Calculated properties

When the reaction [C4H7O]* + HfCp2Me2 → Me* + [C4H7O]Hf(C5H5)2Me* (HfCp2Me2 = bis(cyclopentadienyl)dimethylhafnium) at a full inhibitor layer of butanal (bound by butanal → C4H7O* + ½ H2; 3.8 per nm²), less one molecule per cell, on Ru(0001) (clean surface) (1.57 nm² slab cell, gas phase at 10 Pa) is calculated with transition-state theory on rev-vdW-DF2//r2SCAN+rVV10 (remark: not checked against measurements; from a constrained structure, not a true saddle; with estimated vibrations), the log10 of the rate constant of the reaction from the adsorbed state in s⁻¹ (250 °C) is 10.7.

When the reaction HfCl4 → HfCl3* + Cl* at a full inhibitor layer of butyl(dimethylamino)dimethylsilane (bound by SiMe2(nBu)(NMe2) + H* → SiC6H15* + C2H7N; 2.5 per nm²), less one molecule per cell, on amorphous HfO2 with 6.7 OH/nm² (slab cell with a surface area of 1.19 nm²) is calculated with rev-vdW-DF2//r2SCAN+rVV10 (remark: not checked against measurements; an unconfirmed saddle; one patch of a glass that a learned potential made), the transition-state energy (relative to the separated reactants) is 0.00 eV, the activation barrier (from the adsorbed state) is 1.39 eV and the shift of the transition-state energy by the inhibitor (inhibited less uninhibited surface, each at its best site) is 1.76 eV.

When tris(cyclopentadienyl)lanthanum adsorbed on a full inhibitor layer of aniline (bound by aniline → C6H6N* + ½ H2; 2.7 per nm²), less one molecule per cell, on W(110) (clean surface) (slab cell with a surface area of 1.48 nm²) is calculated with transition-state theory on rev-vdW-DF2//r2SCAN+rVV10 (remark: not checked against measurements; with estimated vibrations), the Arrhenius activation energy of molecular desorption (250 °C) is 1.82 eV, the log10 of the rate constant of molecular desorption in s⁻¹ (150 °C) is -2.2, the log10 of the rate constant of molecular desorption in s⁻¹ (250 °C) is 2.0 and the log10 of the rate constant of molecular desorption in s⁻¹ (350 °C) is 4.8.

When MoOCl4 adsorbed on NH-covered TiN(111) with one group on every site that the next nitrogen layer would occupy (slab cell with a surface area of 0.93 nm²) is calculated with r2SCAN+rVV10 (remark: crowded by its periodic images; the adsorbed molecule is an ion), the shortest distance from the molecule's Cl to the surface's H is 2.48 Å, the elongation of the molecule's most stretched Mo-Cl bond on adsorption is 3 % and the net Bader charge of the adsorbed molecule is -0.84 e.

When the reaction O-[C3H9Si]* + Hf(NMe2)4 → O-Hf(NMe2)3* + [C3H9Si]NMe2 (Hf(NMe2)4 = tetrakis(dimethylamido)hafnium) at a full inhibitor layer of (dimethylamino)trimethylsilane (bound by SiMe3(NMe2) + H* → SiC3H9* + C2H7N; 2.8 per nm²), less one molecule per cell, on wurtzite CoO(0001) with 5.7 bridging OH per nm² (a model of cobalt's native oxide) (1.40 nm² cell) is calculated with HSE06-D3(BJ)//r2SCAN+rVV10 (remark: not checked against measurements), the transition-state energy (relative to the separated reactants) is 0.29 eV, the activation barrier (from the adsorbed state) is 1.08 eV, the reaction energy (from the separated reactants to the adsorbed products) is -0.08 eV and the reaction energy (from the separated reactants to the separated products) is -0.55 eV.

We ran transition-state theory on rev-vdW-DF2//r2SCAN+rVV10 on RuO4 adsorbed on a full inhibitor layer of thiophene (bound by thiophene → C4H3S* + ½ H2; 4.7 per nm²), less one molecule per cell, on Cu(111) (clean surface) (1.48 nm² slab cell, gas phase at 10 Pa) (remark: not checked against measurements; with estimated vibrations) and found that its log10 of the equilibrium fractional coverage by the intact molecule, ignoring reactions (250 °C) is 0.0.

When bis(1-dimethylamino-2-propoxo)nickel adsorbed on SiOCH model surface of methylated a-SiO2 (2.8 Si-CH3/nm², 1.4 OH/nm²) (slab cell with a surface area of 1.45 nm²) is calculated with transition-state theory on HSE06-D3(BJ)//r2SCAN+rVV10 (remark: not checked against measurements; one patch of a glass that a learned potential made; the slab may have a lower form), the Arrhenius activation energy of molecular desorption (250 °C) is 1.36 eV, the log10 of the rate constant of molecular desorption in s⁻¹ (150 °C) is 2.6, the log10 of the rate constant of molecular desorption in s⁻¹ (250 °C) is 5.7, the log10 of the rate constant of molecular desorption in s⁻¹ (350 °C) is 7.8 and the log10 of the rate constant of molecular desorption in s⁻¹ (450 °C) is 9.3.

We ran transition-state theory on rev-vdW-DF2//r2SCAN+rVV10 on MoCl5 adsorbed on hydroxylated hexagonal La2O3(0001), with 10.0 OH per nm² (1.20 nm² cell, gas at 10 Pa) (remark: not checked against measurements; includes a rearrangement of the surface; the slab has a lower form; the surface has many forms, and lower ones may exist) and found that its log10 of the equilibrium fractional coverage by the intact molecule, ignoring reactions (250 °C) is 0.0.

When MoO2Cl2 adsorbed on a full inhibitor layer of (dimethylamino)trimethylsilane (bound by SiMe3(NMe2) → SiC5H14N* + ½ H2; 1.9 per nm²), less one molecule per cell, on bare cubic TaN(100), distorted (1.54 nm² cell, gas at 10 Pa) is calculated with transition-state theory on rev-vdW-DF2//r2SCAN+rVV10 (remark: not checked against measurements; a better pose may have been missed; its electronic state is in doubt; the ideal slab's distortion is peculiar to this cell; with estimated vibrations), the log10 of the equilibrium fractional coverage by the intact molecule, ignoring reactions (400 °C) is 0.0.

When the reaction Ru(tmm)(CO)3 → Ru(tmm)(CO)2* + CO (Ru(tmm)(CO)3 = tricarbonyl(trimethylenemethane)ruthenium) at a full inhibitor layer of (dimethylamino)trimethylsilane (bound by SiMe3(NMe2) + H* → SiC3H9* + C2H7N; 3.3 per nm²) on Si0.5Ge0.5(100) whose mixed Si-Ge dimers bear OH on Si and H on Ge, on alternating sides of the row (1.22 nm² slab cell, gas phase at 10 Pa) is calculated with transition-state theory on HSE06-D3(BJ)//r2SCAN+rVV10 (remark: not checked against measurements; from a constrained structure, not a true saddle; one random arrangement of the alloy; with estimated vibrations), the log10 of the rate constant of the reaction from the adsorbed state in s⁻¹ (250 °C) is -48.8.

When the reaction O-H* + MoO2Cl2 → O-MoO2Cl* + HCl at a full inhibitor layer of ethanol (bound by EtOH + OH* → C2H5O* + H2O; 3.4 per nm²) on OH-terminated a-MoO3 (4.1 OH/nm²) as a model for molybdenum native oxide (slab cell with a surface area of 1.46 nm²) is calculated with optB88-vdW//r2SCAN+rVV10 (remark: not checked against measurements; one patch of a glass that a learned potential made), the reaction energy (from the separated reactants to the adsorbed products) is -0.10 eV.

We ran transition-state theory on optB88-vdW//r2SCAN+rVV10 on tricarbonyl(2,3-dimethylbutadiene)ruthenium adsorbed on β-Si3N4(0001) with 6.0 Cl and 6.0 NH per nm² (1.50 nm² cell, gas at 10 Pa) (remark: not checked against measurements) and found that its log10 of the equilibrium fractional coverage by the intact molecule, ignoring reactions (250 °C) is -8.9.

We ran transition-state theory on HSE06-D3(BJ)//r2SCAN+rVV10 on the reaction [C5H7O2]* + Hf(NMe2)4 → NMe2* + [C5H7O2]Hf(NMe2)3* (Hf(NMe2)4 = tetrakis(dimethylamido)hafnium) at a full inhibitor layer of acetylacetone (enol) (bound by Hacac + OH* → C5H7O2* + H2O; 3.6 per nm²) on amorphous Al2O3 with 7.2 OH/nm² (1.11 nm² slab cell, gas phase at 10 Pa) (remark: not checked against measurements; from a constrained structure, not a true saddle; one patch of a glass that a learned potential made; the product can fall back, so it assumes a further step that takes 1 s; the slab has a lower form; the top may be a constrained point on the way into the layer; with estimated vibrations) and found that its log10 of the net rate per site in s⁻¹, ignoring competing reactions (150 °C) is -27.2 and its log10 of the net rate per site in s⁻¹, ignoring competing reactions (250 °C) is -23.0.

We ran r2SCAN+rVV10 on H2 adsorbed on Si(100)-(2×1), with one H on each dimer atom, carrying the product of Mo(MeCp)(CO)2(NO) → Mo(MeCp)(CO)(NO)* + CO (slab cell with a surface area of 1.18 nm²) and found that its shortest distance from the molecule's H to the surface's O is 2.70 Å.

We ran ωB97M-V//r2SCAN+rVV10 on the reaction O-H* + MoO2(acac)2 → O-MoO2(acac)* + Hacac (MoO2(acac)2 = bis(acetylacetonato)dioxomolybdenum) on hydroxylated m-ZrO2(-111) with 4.5 × 10¹⁴ bridging OH/cm² (slab cell with a surface area of 1.33 nm²) (remark: not checked against measurements) and found that its reaction energy (from the separated reactants to the adsorbed products) is -2.76 eV, its reaction energy (from the separated reactants to the separated products) is -1.80 eV and its desorption energy of the gaseous product is 0.96 eV.

We ran transition-state theory on HSE06-D3(BJ)//r2SCAN+rVV10 on the reaction O-[C5H13O2Si]* + MoO2Cl2 → O-MoO2Cl* + [C5H13O2Si]Cl at a full inhibitor layer of trimethoxy(propyl)silane (bound by Si(nPr)(OMe)3 + H* → SiC5H13O2* + CH4O; 2.0 per nm²) on OH-terminated a-WO3 (4.1 OH/nm²) as a model for tungsten native oxide (1.46 nm² slab cell, gas phase at 10 Pa) (remark: not checked against measurements; an unconfirmed saddle; one patch of a glass that a learned potential made; with estimated vibrations) and found that its log10 of the rate constant of the reaction from the adsorbed state in s⁻¹ (400 °C) is -0.5.